Simulation summary

When Se substituting for Te in SrAg2Te2 in I4/mmm (1 in 18) is calculated with PET-OMAD-S (machine-learned potential), the substitution energy is -0.28 eV.